Computed values

At the HSE06 on r2SCAN geometries level, an O atom (bonded to 1 In, 2 Ga and 1 Zn; 2.18 Å from the defect) at an O vacancy (charge +2; the missing O was bonded to 1 In, 1 Ga and 2 Zn; nearest metals Zn at 1.8 Å, Zn at 1.8 Å, Ga at 2.7 Å, In at 3.0 Å and Zn at 3.0 Å) in amorphous InGaZnO4 (cooled at 3 K/ps) (remark: such values missed their lab check; a learned potential made the glass; includes a lasting rearrangement of the glass) shows a ¹⁷O C_Q of -3.29 MHz.
At the LAK on r2SCAN geometries level, an O atom (bonded to 1 In, 1 Ga and 1 Zn at 1.84 to 2.07 Å) in amorphous In-Ga-Zn oxide (In:Ga:Zn = 2:1:1) (defect-free, quenched sample 1) (remark: such values missed their lab check; a learned potential made the glass) shows a ¹⁷O C_Q of 4.54 MHz.
According to LAK on r2SCAN geometries, an O atom (bonded to 3 Ga at 1.85 to 1.99 Å) in amorphous Ga-Zn oxide (Ga:Zn = 5:1) (defect-free, quenched sample 2) (remark: such values missed their lab check; a learned potential made the glass) has a ¹⁷O C_Q of 4.79 MHz.
According to r²SCAN, an O atom (bonded to 1 In and 2 Ga; 2.74 Å from the defect) at interstitial H (charge +1; as a hydroxyl; nearest metals Ga at 2.5 Å, Ga at 2.7 Å, In at 2.7 Å, In at 2.7 Å and Ga at 2.8 Å) in amorphous indium-gallium oxide (1:1 In:Ga) (remark: such values missed their lab check; a learned potential made the glass) has a ¹⁷O C_Q of 6.15 MHz and an electric-field-gradient (EFG) asymmetry η of 0.37.
According to LAK on r2SCAN geometries, an O atom (bonded to 2 Ga and 1 Zn; 3.30 Å from the defect) at an O vacancy holding two H (charge +2; as one H on metal and a hydroxyl; the missing O was bonded to 1 Ga and 3 Zn; nearest metals Ga at 1.7 Å, Zn at 2.1 Å, Zn at 2.2 Å, Zn at 2.7 Å and Ga at 3.0 Å) in amorphous indium gallium zinc oxide with an atomic ratio of In:Ga:Zn = 1:3:2 (remark: such values missed their lab check; a learned potential made the glass; includes a lasting rearrangement of the glass) has a ¹⁷O C_Q of 4.71 MHz.
At the HSE06 on r2SCAN geometries level, an O atom (bonded to 1 In and 3 Zn; 2.65 Å from the defect) at an O vacancy holding two H (charge 0; as two H on metals; the missing O was bonded to 3 In and 1 Zn; nearest metals In at 2.1 Å, Zn at 2.1 Å, In at 2.2 Å, In at 2.6 Å and Zn at 2.9 Å) in amorphous indium-zinc oxide (1:3 In:Zn) (remark: such values missed their lab check; a learned potential made the glass) shows a ¹⁷O C_Q of 2.75 MHz.
According to LAK on r2SCAN geometries, an O atom (bonded to 1 In, 1 Ga and 1 Zn; 3.94 Å from the defect) at an O vacancy (charge +2; the missing O was bonded to 3 In; nearest metals In at 2.2 Å, In at 2.9 Å, In at 3.0 Å, Zn at 3.1 Å and Ga at 3.6 Å) in amorphous In-Ga-Zn oxide (In:Ga:Zn = 2:1:2) (remark: such values missed their lab check; a learned potential made the glass) has a ¹⁷O C_Q of 5.54 MHz.
At the LAK on r2SCAN geometries level, an O atom (bonded to 2 Ga and 1 Zn at 1.79 to 2.02 Å) in amorphous indium gallium zinc oxide with an atomic ratio of In:Ga:Zn = 2:2:1 (defect-free, quenched sample 7) (remark: such values missed their lab check; a learned potential made the glass) shows a ¹⁷O C_Q of 5.06 MHz.
According to HSE06 on r2SCAN geometries, an O atom (bonded to 1 Ga and 3 Zn at 1.85 to 2.12 Å) in amorphous gallium-zinc oxide (1:5 Ga:Zn) (defect-free, quenched sample 2) (remark: such values missed their lab check; a learned potential made the glass) has a ¹⁷O C_Q of -4.02 MHz.
According to r²SCAN, an O atom (bonded to 1 Ga and 3 Zn at 1.84 to 2.18 Å) in amorphous gallium-zinc oxide (2:1 Ga:Zn) (defect-free, quenched sample 1) (remark: such values missed their lab check; a learned potential made the glass) has a ¹⁷O C_Q of -3.69 MHz and an electric-field-gradient (EFG) asymmetry η of 0.79.
According to r²SCAN, an O atom (bonded to 1 In and 3 Zn; 2.82 Å from the defect) at interstitial H (charge -1; as H on metal; nearest metals In at 2.1 Å, In at 2.2 Å, In at 2.2 Å, In at 2.9 Å and Zn at 2.9 Å) in amorphous In-Ga-Zn oxide (In:Ga:Zn = 5:1:6) (remark: such values missed their lab check; a learned potential made the glass; usually not the lowest form at this charge) has a ¹⁷O C_Q of -3.19 MHz and an electric-field-gradient (EFG) asymmetry η of 0.57.
According to r²SCAN, an O atom (bonded to 3 In and 1 Ga; 2.44 Å from the defect) at interstitial H (charge +1; as a hydroxyl; nearest metals In at 2.5 Å, In at 2.6 Å, Ga at 2.6 Å, In at 2.6 Å and In at 2.7 Å) in amorphous indium-gallium oxide (2:1 In:Ga) (remark: such values missed their lab check; a learned potential made the glass) has a ¹⁷O C_Q of 1.65 MHz and an electric-field-gradient (EFG) asymmetry η of 0.84.